First-principles data

* TaAu (space group Pm-3m): EAM (force field) ΔE_mix vs. Im-3m Ta and Im-3m Au 465.2 meV/atom